Calculated properties

Within RPBE//rev-vdW-DF2, cyclo[C(CH3)(SiCl3)CHCHCHCH] species on Si-terminated ZrSi2(021) (indexed in the c < a < b cell) (remark: the same calculation in rev-vdW-DF2 missed its lab check) is found to have an adsorption energy (negative values indicate binding) of 0.37 eV and a formation energy relative to CH4(g), SiH4(g), HCl(g) and H2(g) of 5.74 eV.

a Si DB (three Si back bonds) with the DB atom replaced by P near the HfSiO4/Si(001) interface (0.6 Å into the Si from interface 2, the lower (001) face of Si against HfSiO4) was studied in DFT-HSE06 (remark: one site in one model; shallow levels aren't counted), where its stable charge state throughout the Si band gap equals 0.00 e.

Within binary-encounter-Bethe (BEB) theory on G0W0 levels//ωB97X-D3(BJ), gaseous Al(CF3)Cl (name: chloro(trifluoromethyl)aluminium) (remark: not checked against measurements) is found to have an electron-impact TICS at 10 eV of 0.0743 Å², an electron-impact TICS at 12 eV of 0.277 Å², an electron-impact TICS at 15 eV of 1.12 Å², an electron-impact TICS at 20 eV of 3.22 Å², an electron-impact TICS at 30 eV of 6.69 Å² and an electron-impact TICS at 50 eV of 9.88 Å².

Cr on Al's site in alpha-Al2O3 [R-3c] (charge +1, spin 1, about C1 symmetry, nucleus: O with 1 Cr at 1.84 Å and 3 Al at 1.89 to 2.04 Å, 1.84 Å from the atom with the most spin) was studied in DFT-HSE06, where its N_p↑ − N_p↓ in the atom's PAW sphere equals -0.010 electrons.

Within LC-ωPBE-D3(BJ)/SMD//B3LYP-D4, F⁻/NH4⁺ attack on the Si–N bond of Si(OSiH3)2(NH2)–NHSiH3 (SiON cluster model) in water (3 further explicit waters, etchant at 1 mol/L, its parts already together, associative path) (remark: this method missed its lab check; ωB97M-V's Si-N barriers are far below those from measured etch rates) is found to have a ΔG‡ at 25 °C (maximum rise in G from the reactants or any prior minimum) of 46.4 kJ/mol and a log10 of the Eyring rate constant per bond (s⁻¹) at 25 °C and 1 M preassociated etchant of 4.7.

Within DFT-HSE06, interstitial H near the interface of HfO2/SiO2 on Si0.75Ge0.25(001) strained to Si (1.4 Å into the amorphous SiO2 from interface 4, the lower (001) face of Si0.75Ge0.25 against SiO2, bonded to 1 Si at charge +1, bonded to 1 Si at charge -1) (remark: one site in one model; its rebonding leaves an atom further out short of a bond) is found to have a total spin magnetisation in charge state 0 of 1 Bohr magnetons, a length of the shortest bond formed by the H atom, with Si, charge state 0 of 1.485 angstrom, a partial charge of the hydrogen atom from intrinsic atomic orbitals, charge state 0 of -0.13 e and a largest local magnetic moment by Hirshfeld analysis, on Ge, charge state 0 of 0.46 Bohr magnetons.

Within DFT-HSE06, an N vacancy near the SiO2/polar-GaN interfaces (5.9 Å into the GaN from interface 2, the N face, (000-1), of GaN against SiO2, at a site bonded to 4 Ga) (remark: one site in one model; this method missed its lab check) is found to have an isotropic Ga-69 hyperfine coupling constant of the atom with the largest spin density, charge state +2 of 108.6 MHz.

Within DFT-HSE06, the Sc_Zr–V_O pair in m-zirconia (charge 0, spin 1/2, on the O site with 3 Zr at a mean 2.09 Å, about C1 symmetry, nucleus: O with 2 Zr at 2.03 to 2.06 Å and 1 Sc at 2.13 Å, 3.62 Å from the atom with the most spin) is found to have an a_iso(¹⁷O) of -9.03 MHz, a ¹⁷O anisotropic HFCC A_aniso (A∥ = A_iso + 2A_aniso) of -2.19 MHz, a C_Q(¹⁷O) of 0.82 MHz, an electric field gradient asymmetry parameter of 0.51, a Voronoi spin population of the atom of 0.033 electrons and an atomic s spin population ρ_s (PAW sphere) of 0.001 electrons.

Si-site Cr impurity at the basal 90° Shockley partial dislocation with C core in SiC (silicon carbide) [P6_3mc] (4H polytype, Burgers vector 1/3⟨1-100⟩, line along ⟨11-20⟩, glide plane (0001), core structure: glide set, with the single-period reconstruction, one defect per 12.3 Å of line) was studied in DFT-r2SCAN (remark: this method missed its lab check in Si), where its defect–dislocation binding energy for q = 0, positive for attraction equals 0.99 eV and its defect–dislocation binding energy for q = -1, positive for attraction equals 1.11 eV.

Co_B in cubic boron nitride (charge 0, spin 1, about Cs symmetry, nucleus: Co with 4 N at 1.77 to 1.79 Å, part of the defect and with the most spin) was studied in PBEsol on HSE06 geometries, where its Voronoi spin population of the atom equals 1.363 electrons.

Within rev-vdW-DF2, an ordered monolayer of the carboxylic acid C13H26O2 (R-COOH → RCOO* + ½ H2, R = dodecyl) on bare Ir(111) substrate (4.49 molecules per nm², 2 per cell) (remark: this kind of calculation missed its lab check; such tilts were far too large) is found to have an average inclination of the tails to the substrate normal of 38.5 degrees.

Within r2SCAN+rVV10, the reaction Si-O + NH3 → Si-NH2 + H-O of one molecule with one Si-O bond in non-crystalline ZrSiO4 (at one 1.64 Å bond picked as typical, with the attacked Si bonded to 4 O, and the leaving O to 2 Si at an angle of 120° to the bond, with the molecule beside it, before it reacts) (remark: a learned potential made the glass; other bonds change too) is found to have a distance of the departing oxygen atom from the attacked silicon atom of 1.64 angstrom, a distance between the attacked Si and the N of the molecule of 3.43 angstrom, an internuclear distance r from the transferred H to the N of the attacking molecule of 1.02 angstrom and a leaving O–transferred H separation of 2.67 angstrom.

The Ga_Ge–V_Ge pair in Ge (germanium) (at the measured lattice, charge -2, spin 1/2, about Cs symmetry, nucleus: Ge with 4 Ge at 2.45 to 2.51 Å, 4.47 Å from the atom with the most spin, mean of 2 alike) was studied in DD-PBE0 on HSE06 geometries (remark: probably depends on the cell's size; sensitive to the k-mesh), where its Voronoi spin population of the atom equals 0.012 electrons.

Cleavage fracture on a (10-10) plane decorated with Sb_N substitutional defects in AlN (aluminum nitride) [P6_3mc] (wurtzite structure, 1.62 Sb per nm² or 1 per 4 primitive cells of the plane, neutral cell, cut between atomic planes 1.79 Å apart, with Al and N outermost on both sides) was studied in DFT-r2SCAN, where its rigid-body separation energy E_sep at a crack opening of 0.25 Å equals 0.514 J m-2, its rigid-body separation energy E_sep at a crack opening of 0.45 Å equals 1.262 J m-2, its rigid-body separation energy E_sep at a crack opening of 0.65 Å equals 2.031 J m-2, its rigid-body separation energy E_sep at a crack opening of 0.9 Å equals 2.870 J m-2, its rigid-body separation energy E_sep at a crack opening of 1.4 Å equals 3.994 J m-2 and its rigid-body separation energy E_sep at a crack opening of 2.2 Å equals 4.726 J m-2.

tin-doped InAs (F-43m) with a dopant concentration of 5.6×10²⁰ atoms/cm³ (3.12% of the arsenic replaced) (periodic array of neutral dopants, at the undoped r2SCAN+rVV10 lattice, no spin-orbit coupling) was studied in LAK on r2SCAN geometries (remark: not checked against measurements), where its dopant scattering strength for holes 0.24 eV from the band edge at scattering vector 0.52 Å⁻¹, as rms matrix element times cell volume equals 180 eV Å³.

Within a mean-field microkinetic model on optB88-vdW//rev-vdW-DF2 (worse than guessing on published processes), thermal ALD of CuAl on Al/Cu-terminated η2-CuAl(001) (axes b < c < a) from Cu(P(CH3)3)(acac), then AlH3(N(CH3)3) (doses: 10 Pa for 2 s then 100 Pa for 10 s, with 5 s purges, acac: acetylacetonate) (remark: this model missed its lab check; growth from the precursor alone may be false; the model has no sink for the precursor's carbon, so any that stays limits growth; saturation is unsure, as dense layers rebuild the surface; the cycles deposit an excess of the co-reactant's metal, off the film's composition, with solid Al2O3 favoured; the co-reactant alone keeps depositing its own metal) is found to have a net growth per cycle of aluminum at a deposition temperature of 300 °C of 1.9e+06 atoms/nm² and a net growth per cycle of copper at a deposition temperature of 300 °C of 2.3 atoms/nm².